According to HSE06, the Si–Zr complex (Si_Hf–Zr_Hf) in ferroelectric orthorhombic hafnium oxide (charge -1, spin 1/2, about C1 symmetry, nucleus: Hf with 7 O at 2.11 to 2.25 Å, 3.28 Å from the atom with the most spin) (remark: the electron may be partly the host's own; the isotropic part lacks core polarization) has an isotropic ¹⁷⁷Hf hyperfine coupling a of 10.8 MHz and an axial ¹⁷⁷Hf hyperfine coupling b (A∥ = a + 2b) of 0.79 MHz.